First-principles data

the La-Ir-In compound La2IrIn8 (P4/mmm) was studied in DFT-PBEsol, where its formation energy equals -0.5 eV/atom.
Within r²SCAN+rVV10, the barium bismuth selenide Ba2Bi2Se5 (P-3m1) (remark: doubtful: it includes the strain energy of another functional's geometry) is found to have a formation energy of -1.2 eV/atom.